DFT results

Crystal; Symmetry; Method; Average volume of rubidium atoms by Bader partitioning [Å3]; Average volume of lithium atoms by Bader partitioning [Å3]; Average volume of magnesium atoms by Bader partitioning [Å3]; Average volume of fluorine atoms by Bader partitioning [Å3]
RbLi₂Mg₂F₇; I4/mmm, No. 139; r2SCAN; 20.8; 2.9; 4.5; 14.0